Computed values

1. Al3FeMo2 (#166): r²SCAN volume 14.0 Å³ per atom
2. Sn12RaTe13 (#148): HSE06 calculated band gap 0.60 eV
3. cubic perovskite BaMoO3 (Pm-3m): r²SCAN magnetic moment 0.00 μB per atom
4. FrRbS (Pnma), (100) surface: r²SCAN+rVV10 semilocal electron affinity 0.24 eV, semilocal ionisation energy 2.60 eV